{"compound": "CsYCdSe3", "space_group": "Cmcm", "method": "r2SCAN", "modulus of rigidity [GPa]": 16, "E-modulus [GPa]": 39}
{"compound": "rhombohedral ErInTe2", "space_group": "R-3m", "method": "r²SCAN+rVV10", "modulus of rigidity [GPa]": 23, "E-modulus [GPa]": 56}
{"compound": "monoclinic GdRuO4", "space_group": "C2/c", "method": "r2SCAN", "modulus of rigidity [GPa]": 76, "E-modulus [GPa]": 197}
{"compound": "AlGe", "space_group": "P-1", "method": "r2SCAN", "modulus of rigidity [GPa]": 43, "E-modulus [GPa]": 106}
{"compound": "MgAu2F8", "space_group": "P21/c", "method": "r2SCAN", "modulus of rigidity [GPa]": 17, "E-modulus [GPa]": 40}
{"compound": "tetragonal Ni2Pd", "space_group": "I4/mmm", "method": "r2SCAN", "modulus of rigidity [GPa]": 81, "E-modulus [GPa]": 214}
{"compound": "InNbTeO5(TeO3)", "space_group": "Pca21", "method": "r²SCAN+rVV10", "modulus of rigidity [GPa]": 44, "E-modulus [GPa]": 113}
{"compound": "CaMn4Si2", "space_group": "P42/mnm", "method": "r2SCAN", "modulus of rigidity [GPa]": 55, "E-modulus [GPa]": 132}
{"compound": "perovskite TbRhO3", "method": "r2SCAN", "modulus of rigidity [GPa]": 78, "E-modulus [GPa]": 208}
{"compound": "monoclinic Mg2CoTa2O8", "space_group": "C2/c", "method": "r²SCAN+U", "modulus of rigidity [GPa]": 44, "E-modulus [GPa]": 118}
{"compound": "tetragonal YSiO", "space_group": "P4/nmm", "method": "PBEsol", "modulus of rigidity [GPa]": 49, "E-modulus [GPa]": 126}
{"compound": "cubic Zr2CuAl", "space_group": "Fm-3m", "method": "r2SCAN", "modulus of rigidity [GPa]": 35, "E-modulus [GPa]": 96}
{"compound": "monoclinic Ca5Ti2N6", "space_group": "C2/c", "method": "r2SCAN", "modulus of rigidity [GPa]": 39, "E-modulus [GPa]": 102}
{"compound": "L12 VPt3", "method": "r2SCAN", "modulus of rigidity [GPa]": 116, "E-modulus [GPa]": 302}
{"compound": "double perovskite Ca2AlTaO6", "method": "r2SCAN", "modulus of rigidity [GPa]": 113, "E-modulus [GPa]": 283}
{"compound": "tetragonal RbLiTe", "space_group": "P4/nmm", "method": "r2SCAN", "modulus of rigidity [GPa]": 11, "E-modulus [GPa]": 28}
{"compound": "CaB4", "space_group": "Pnma", "method": "r2SCAN", "modulus of rigidity [GPa]": 139, "E-modulus [GPa]": 321}
{"compound": "rhombohedral Dy2Cu12Ga5", "space_group": "R-3m", "method": "r2SCAN", "modulus of rigidity [GPa]": 51, "E-modulus [GPa]": 135}
{"compound": "hexagonal MnAl2Si", "space_group": "P63/mmc", "method": "r2SCAN", "modulus of rigidity [GPa]": 85, "E-modulus [GPa]": 210}
{"compound": "monoclinic Ti2VO5", "space_group": "C2/c", "method": "r2SCAN", "modulus of rigidity [GPa]": 88, "E-modulus [GPa]": 230}
{"compound": "full-Heusler Co2FeGe", "method": "r²SCAN+rVV10", "modulus of rigidity [GPa]": 106, "E-modulus [GPa]": 273}
{"compound": "trigonal Ta3Mo2Os", "space_group": "P-3m1", "method": "r2SCAN", "modulus of rigidity [GPa]": 125, "E-modulus [GPa]": 324}
{"compound": "rhombohedral BiSb3Te3", "space_group": "R-3m", "method": "r²SCAN+rVV10", "modulus of rigidity [GPa]": 22, "E-modulus [GPa]": 54}
{"compound": "V4S9Br4", "space_group": "P4/nmm", "method": "r2SCAN", "modulus of rigidity [GPa]": 6, "E-modulus [GPa]": 16}
{"compound": "hexagonal RbMo3Te3", "space_group": "P63/m", "method": "r²SCAN+rVV10", "modulus of rigidity [GPa]": 21, "E-modulus [GPa]": 52}
{"compound": "Ba6Pd2Ag", "space_group": "P-31m", "method": "r2SCAN", "modulus of rigidity [GPa]": 8, "E-modulus [GPa]": 21}
{"compound": "Cu8AuGa7O16", "space_group": "P1", "method": "r2SCAN", "modulus of rigidity [GPa]": 30, "E-modulus [GPa]": 79}
{"compound": "monoclinic Cu11Mn13O32", "space_group": "C2/m", "method": "r²SCAN+U", "modulus of rigidity [GPa]": 55, "E-modulus [GPa]": 149}
{"compound": "monoclinic SbAsS3", "space_group": "P21/c", "method": "r²SCAN+rVV10", "modulus of rigidity [GPa]": 14, "E-modulus [GPa]": 35}
{"compound": "orthorhombic Ti3TaIn2", "space_group": "Cmmm", "method": "r²SCAN+rVV10", "modulus of rigidity [GPa]": 52, "E-modulus [GPa]": 136}
{"compound": "alpha-anhydrous magnesium sulfate", "method": "r²SCAN+rVV10", "modulus of rigidity [GPa]": 58, "E-modulus [GPa]": 141}
{"compound": "WTc2Si", "space_group": "Fm-3m", "method": "r2SCAN", "modulus of rigidity [GPa]": 124, "E-modulus [GPa]": 329}